DFT results

## a Si vacancy near the interface of SiO2 on relaxed Si0.25Ge0.75(001), 8.0 Å into the Si0.25Ge0.75 from interface 1, at a site bonded to 3 Ge + 1 Si
r²SCAN results
remark: one site in one model; one charge is only metastable; includes a wider rearrangement of the stack; not converged with the cell's size; the same calculation in HSE06 missed its lab check
transition level above valence band of Si0.25Ge0.75 (-2/-3): 0.63 eV
transition level above valence band of Si0.25Ge0.75 (-3/-4): 0.94 eV